According to transition-state theory on optB88-vdW//r2SCAN+rVV10, the reaction NH2* + aniline → NHPh* + NH3 on a-Si3N4 surface bearing 4.3 NH2 groups and 4.3 NH groups per nm² (A = 1.16 nm², P = 10 Pa) (remark: r2SCAN+rVV10 missed its lab check on sticking probabilities; its edge-sharing tetrahedra may be unusually reactive; one patch of a glass that a learned potential made; the slab has a lower form; with estimated vibrations) has a log10 of the reverse rate constant in s⁻¹ (250 °C) of -3.4 and a log10 of the reaction probability per collision (250 °C) of -13.8.
According to scalar-relativistic MP2, the Se–Br pair (neutral atoms, isolated) (energies in the center-of-mass system, collision at zero impact parameter, lowest state found) (remark: not checked against measurements) has a distance of closest approach (at 1 eV) of 1.804 Å, a distance of closest approach (at 3 eV) of 1.724 Å, a distance of closest approach (at 10 eV) of 1.568 Å, a distance of closest approach (at 30 eV) of 1.360 Å, a distance of closest approach (at 100 eV) of 1.086 Å and a distance of closest approach (at 300 eV) of 0.833 Å.
At the optB88-vdW//r2SCAN+rVV10 level, the reaction [C4H9S]* + WF6 → F* + [C4H9S]WF5 at a full inhibitor layer of butanethiol (bound by BuSH → C4H9S* + ½ H2; 5.6 per nm²) on clean TiN(100) (lateral cell area: 1.78 nm²) (remark: not checked against measurements; in the adsorbed product the ligand only bridges to the surface; other bonds change too; the reference layer relaxed to a lower form) shows a reaction energy (from the separated reactants to the adsorbed products) of 0.64 eV.
At the TASK level, an O vacancy near the interface of amorphous Al2O3 on amorphous InGa3Zn2O8 (3.2 Å into the amorphous Al2O3 from interface 1, at a site bonded to 4 Al) (remark: one site in one model; a lower structure may be missing; the same calculation in HSE06 missed its lab check) shows an effective correlation energy U (charge +1) of -0.29 eV.
At the G0W0 from r2SCAN + r2SCAN relaxation energies level, Gd on the C site (Gd_C) in 4H-silicon carbide in P6_3mc, #186 (Wyckoff 2a site, 4-fold coordinated by Si, mean neighbour distance 1.89 Å) (remark: the host's gap may be too narrow; not converged with the cell's size; not checked against measurements; 4f levels left out) shows a transition level above valence band (+2/+1) of 2.05 eV.
At the rev-vdW-DF2 level, the elementary step SiHBr2* + * → SiBr2* + H* on tetragonal MoSi2(112) with Si termination shows a Si-H distance in the transition state (breaking bond) of 1.64 Å, a magnitude of the transition state's imaginary frequency (rigid slab) of 35 cm-1, a net Bader charge on the adsorbate in the transition state of -0.35 e and a zero-point correction to the forward barrier of -0.06 eV.
According to scalar-relativistic r2SCAN, the P–Fe pair (neutral atoms, isolated) (lowest-energy state found, separate α and β spatial orbitals) has an expectation value of S² (0.2 Å apart) of 0.77, an expectation value of S² (0.25 Å apart) of 0.77, an expectation value of S² (0.3 Å apart) of 0.76, an expectation value of S² (0.35 Å apart) of 0.76, an expectation value of S² (0.4 Å apart) of 0.75 and an expectation value of S² (0.45 Å apart) of 3.75.
According to RPBE//rev-vdW-DF2, an adlayer of NO on Si-terminated C54-TiSi2(111) (1.36 nm² cell) (remark: not checked against measurements; the surface itself rearranges; at best metastable in rev-vdW-DF2; a structure isn't fully relaxed) has a mean adsorption energy per adsorbate (negative if bound) (10.3 per nm²) of -1.29 eV.
According to DFT-r2SCAN, interstitial sulfur in the asymmetric Σ75 52.2° grain boundary (3 -4 0)/(2 -11 10) of body-centred cubic molybdenum (site at rank 13 of 93 in descending stability according to a machine-learned interatomic potential, solute atoms per area 0.67 nm⁻²) (remark: not checked against measurements) has a segregation energy from its most stable site in bulk Mo (negative if bound) of -2.04 eV.
According to DFT-HSE06, a near-interfacial V_Si center in a Si3N4-on-Si(001) stack (1.1 Å into the Si from interface 2, at a site bonded to 2 N + 2 Si, Fermi level at the VBM of Si, against Si) (remark: one site in one model; includes a wider rearrangement of the stack; not converged with the cell's size; not checked against measurements) has a formation energy (charge +1) of 3.43 eV.
At the HSE06 ΔSCF on r2SCAN+rVV10 geometries level, a C atom (in C2H2; bonded to H and C, and to O of the surface) of reacted C2H2 (turned into C2H3O (with OH from the slab, on Al)) on amorphous Al2O3 with 7.2 OH per nm² (coverage 0.90 per nm²) (remark: not checked against measurements; one small patch, and a learned potential made the glass; the surface is metastable, as it has a lower form; other products may be lower) shows a core-level C 1s binding-energy shift (relative to C bonded to H and C in gaseous C2H2) of -0.36 eV.
At the r2SCAN on r2SCAN+rVV10 geometries level, an N atom (in C4H12N2Ti; bonded to 2 C and Ti) of the adsorbed product of the step Ti(NMe2)3* → Ti(NMe2)2* + NMe2* (earlier: Ti(NMe2)4 dissociates at its bond to NMe2) on clean Ru(0001) surface (surface concentration Γ = 0.99 nm⁻²) (remark: the product may have lower forms; the hole is probably overscreened in this small cell) shows a Bader charge of N (with the core hole, counting its charge) of -1.20 e and an adsorbate's gain of Bader electrons with the core hole (which overstates the charge transfer) of 0.80.